DFT results

| crystal | system | method | remark | result |
|---|---|---|---|---|
| S/4H-SiC(112̄0) at 3.7 S per nm², starting from the bare surface | surface unit cell of 1.07 nm² | r²SCAN+rVV10 | from a provisional projection | baseline mean ICOHP per surviving C–Si back bond, prior to modification, surface C that goes on to bond 1 added S -8.61 eV; avg. ICOHP (C–Si back bonds, intact), after modification, surface C bound to 1 added S -6.81 eV |
| F- and NH-bearing amorphous Si₃N₄, restructured, with 0.9 HF/nm² adsorbed | surface unit cell of 1.16 nm² | r²SCAN+rVV10 | a rebuilt layer, which a real surface needn't reach; from a provisional projection; one patch of a glass that a learned potential made | baseline mean ICOHP per surviving N–Si back bond, prior to modification, surface N that goes on to bond 1 added H -7.90 eV; avg. ICOHP (N–Si back bonds, intact), after modification, surface N bound to 1 added H -8.32 eV |